At the rev-vdW-DF2 level, the surface reaction AlI3_ad → AlI2_ad + I_ad on Al-terminated Al3Ta(110) in the presence of 8.6 coadsorbed Cl per nm² (1.4 nm² of surface per periodic cell) (remark: the layer has a lower arrangement that the search missed; the surface itself rearranges; counts from the reactant's rearranged layer; may include a further rebuilding of the surface) shows an Al-I bond length in the transition state (breaking bond) of 3.77 Å, a ν_imag of the transition state (magnitude, slab frozen) of 22 1/cm, a Bader charge on the adsorbate in the transition state (net) of 0.48 e and a change in forward activation energy on including zero-point energy of -0.01 eV. According to rev-vdW-DF2, the reaction AlI2* → AlI* + I* on Al-terminated D023-ZrAl3(110) has an Al-I bond length in the transition state (breaking bond) of 3.10 Å, a ν_imag of the transition state (magnitude, slab frozen) of 31 1/cm, a Bader charge on the adsorbate in the transition state (net) of -0.79 e and a change in forward activation energy on including zero-point energy of -0.01 eV.